Within HSE, Al₅Co₂NiPt₂ (Amm2) (+2.4% uniaxial strain along [010]) is found to have a net spin moment of 0.2 μ_B/atom.

BaIrK₂O₄ (I4̄m2) was studied in AK13, where its largest single-site spin moment (m_max) equals 1.746 Bohr magnetons.

Within MACE-MPA-0 (machine-learned potential), Al₂InSb₃ (Imm2) (remark: without LO-TO splitting) is found to have a highest phonon wavenumber at q = 0 (without LO–TO splitting) of 286 cm-1.

C₇Ge₅ (Cm) (-1.2% biaxial strain in the (001) plane) was studied in r²SCAN, where its cell volume per atom equals 11 Å³ per atom.